Calculated properties

Crystal	Space group	Case	Theory	Defect formation energy [eV]
InGa5Te3Se3	-	neutral Te-on-Ga antisite (site 5 of 5) in a sheet, 36-atom cell, from the pure elements	PET-OMat-S+D3(BJ) (machine-learned potential)	2.23
RbTaP2O8	C2/m	neutral Ta interstitial, 36-atom cell, from the pure elements	HSE	4.56